| Formula | Space group | System | Functional | Remark | net unpaired spin inside the atomic Voronoi polyhedron [electrons] | d contribution to the site's PAW-sphere spin magnetisation [electrons] |
|---|---|---|---|---|---|---|
| monoclinic hafnium oxide | P2$_1$/c | $\mathrm{S_{O}}$–$\mathrm{Y_{Hf}}$, charge 0, spin 1/2, on the O site with 3 Hf at a mean 2.08 Å, about C1 symmetry, nucleus: Hf with 7 O at 2.06 to 2.27 Å and 1 S at 2.76 Å, 2.76 Å from the atom with the most spin | HSE06 hybrid DFT | this charge is never the stable one | -0.007 | -0.006 |